formula, symmetry, system, theory, remark, result
the aqueous cleavage of the Ge-O bond of GeF3-OSi(OH)3 (a cluster model of a silicate of Ge) by HF2⁻, -, "3 further explicit waters, etchant at 1 mol/L, an alternative to the lowest path found, associative path", LC-ωPBE-D3(BJ)/SMD//B3LYP-D4, "this method missed its lab check; rough, as a constrained structure stands in for a saddle", ΔG‡ at 25 °C (maximum rise in G from the reactants or any prior minimum) 41.2 kJ mol⁻¹
the reaction Ir(hfac)(CO)2* → Ir(CO)2* + hfac* on Ir(211) precovered with 2.2 B per nm², -, "1.82 nm² cell, hfac: hexafluoroacetylacetonate", RPBE//rev-vdW-DF2, DFT didn't follow the whole path, activation energy (E_a) relative to the adsorbed reactant state 1.27 eV; transition-state energy referenced to the vapor-phase reactant -0.36 eV
bare rutile-phase TiO2 (110) substrate, -, "surface Ti atom (bonded to 5 O, and to Cl of the adsorbate; 1.3 Å below the adsorbate-free surface's top heavy atom; one of 2 alike) beside the adsorbed product of the step Si2Cl6 → SiCl3* + SiCl3* (SiCl3 = trichlorosilyl), areal coverage of 0.87 per square nanometer", HSE06 ΔSCF on r²SCAN+rVV10 geometries, "its lab check passed, but had no case like this; the product may have lower forms; less sure, as electrons probably drifted into a level that the hole pulls down; less sure for a transition metal in a compound", binding energy offset of the titanium 2p3/2 photoemission peak from the substrate's own peak -0.15 eV
reaction RhO(EtCp)* → RhO* + (EtCp)* on Rh(100), -, -, harmonic transition-state theory on RPBE//rev-vdW-DF2, a bond is so stretched that an adsorbate may be little more than its pieces; further bonds break past the saddle, log10 of the forward rate coefficient in s⁻¹ at 200 °C 6.0; log10 of the forward rate coefficient in s⁻¹ at 300 °C 7.1; log10 of the forward rate coefficient in s⁻¹ at 400 °C 7.9
bare (10-10) face of AlN, -, "surface N atom (bonded to 4 Al; 0.1 Å below the adsorbate-free surface's top heavy atom) beside reacted MoF6 (split into F4Mo (on Al and N) and 2 × F (on Al)), areal coverage of 1.08 per square nanometer", PBEsol ΔSCF on r²SCAN+rVV10 geometries, "its lab check passed, but had no case like this; other products may be lower", "N 1s binding energy (referenced to the vacuum level of the adsorbate-free surface, calibrated to one measured line) 401.19 eV; binding energy offset of the nitrogen 1s photoemission peak from the substrate's own peak -0.16 eV"
monoclinic (P21/c) HfO2 with Sr on 6.25% of the cation sites and Mo on 6.25% of the cation sites, -, "stress-free, one quasi-random Hf28Sr2Mo2O64 cell", LDA, -, one third of the trace of the static dielectric tensor at fixed strain 19.7; smallest principal value of ε_r^S (static) 15.9; intermediate principal static dielectric constant (strain-clamped) 20.8; largest principal static ε_r at constant strain 22.4
SiO2 layer on the (110) surface of silicon, -, "O atom (bonded to 2 Si at 1.62 Å with an angle of 132°; 3.3 Å from the defect's centre; 2.5 Å into the amorphous SiO2 from the interface) at a Si dangling bond (backed by three Si, a centre of the Pb family) with added F (charge 0; 0.1 Å into the Si from the interface) in a stack", r²SCAN ΔSCF on HSE06 geometries, atoms' shifts narrowly missed their lab check; one small model of the interface, O 1s core-level shift (CLS) referenced to the same atom in the defect-free cell -0.07 eV
amorphous In-Ga mixed oxide with a molar In-to-Ga ratio of 1:5, -, "12 O atoms (those within 4 Å of the defect) at an O vacancy (charge 0; the missing O was bonded to 4 Ga; nearest metals Ga at 1.9 Å, Ga at 1.9 Å, Ga at 2.4 Å, Ga at 2.8 Å and Ga at 3.1 Å)", r²SCAN, not checked against measurements; a learned potential made the glass; includes a lasting rearrangement of the glass, "mean O 1s binding energy shift in the initial-state approximation, relative to the same atoms without the defect -0.18 eV"
TaI5 adsorbed on Si-terminated TaSi2(10-12) precovered with 13.8 H per nm², -, 1.53 nm² cell, rev-vdW-DF2, -, Bader net charge Q_ads -0.05 e; adsorption-induced work function change 0.27 eV; maximum harmonic vibrational wavenumber of the adsorbate 200 cm-1
beta-Ga2O3, C2/m, "Al on Ga's site next to Fe on Ga's site, charge +1, spin 2, on the Ga site with 6 O at a mean 2.00 Å and the Ga site with 6 O at a mean 2.00 Å, about C1 symmetry, nucleus: Fe with 6 O at 1.86 to 2.18 Å, part of the defect and with the most spin", DD-PBE0 on HSE06 geometries, the ground state is unsure, N↑ − N↓ in the atom's Voronoi cell 3.665 electrons
hydroxylated (-111) face of monoclinic-phase HfO2 with singly coordinated OH at 2.3 nm⁻² and bridging OH at 2.3 nm⁻², -, "gain peak (mostly the C-H stretch of CH bonded to two C and Ru; the higher in wavenumber of 2 such) in the infrared difference spectrum (after less before, reacting groups only, field normal to the surface, 20 cm-1 line width) of the step O-H* + Ru(EtCp)(dmpd) → O-Ru(EtCp)* + Hdmpd (dmpd = 2,4-dimethylpentadienyl), 1.3 nm² per periodic cell", r²SCAN+rVV10, such values missed their lab check in r2SCAN+rVV10; the product may have lower forms, harmonic vibrational frequency 3220 cm-1
surface-hydroxylated (0001) α-Al2O3 (areal density of bridging OH = 15.3 nm⁻²), -, "surface Al atom (bonded to 5 O; 1.4 Å below the adsorbate-free surface's top heavy atom) beside the adsorbed product of the step O-H* + WCl5 → O-WCl4* + HCl, areal coverage of 0.73 per square nanometer", HSE06 ΔSCF on r²SCAN+rVV10 geometries, "its lab check passed, but had no case like this; its calibration, in a metal, may not carry over; the product may have lower forms", "Al 2p3/2 binding energy (referenced to the vacuum level of the adsorbate-free surface, calibrated to one measured line) 77.95 eV"